Calculated properties

We ran OFR2 on triclinic AgTeS (space group P1) (remark: doubtful: it includes the strain energy of another functional's geometry) and found that its E<sub>mix</sub> (ref. AgS<sub>2</sub> and AgTe<sub>2</sub>, both Cc) is 49.84 meV atom⁻¹.